First-principles data

compound  case  theory  remark  transition-state energy relative to the isolated neutral passivated site and gas-phase H2 [eV]
Ge dangling bond bonded to two Si atoms and one Ge atom near the interface between SiO2 and fully relaxed Si0.5Ge0.5(001)  0.9 Å into the Si0.5Ge0.5 from interface 1, total charge 0, reaction: Ge-H + H′2 → Ge-H′ + HH′  r2SCAN  one path at one site in one model; HSE06 and r2SCAN have different tops; the same calculation in HSE06 missed its lab check  3.36